| Compound | Symmetry | Functional | Result |
|---|---|---|---|
| NaLa10Ru4Rh6Si9 | I4mm, tetragonal | r²SCAN | crystal density 6.53 g/cm3; E_hull (compound itself excluded from the hull) 85 meV atom⁻¹; cohesive energy per atom 5.51 eV atom⁻¹; N(EF) 0.60 per eV per atom |
| Zr2N2Te | C2/c, monoclinic | r²SCAN+rVV10 | crystal density 5.98 g/cm3; E_hull (compound itself excluded from the hull) 24 meV atom⁻¹; cohesive energy per atom 6.49 eV atom⁻¹ |
| CsNaLu2Te4 | R-3m, rhombohedral | r²SCAN+rVV10 | crystal density 6.27 g/cm3; E_hull (compound itself excluded from the hull) 3 meV atom⁻¹; cohesive energy per atom 4.17 eV atom⁻¹ |
| K2Nb3Se6 | P63/mcm, hexagonal | PBEsol | crystal density 5.29 g/cm3; E_hull (compound itself excluded from the hull) -6 meV atom⁻¹; N(EF) 0.42 per eV per atom |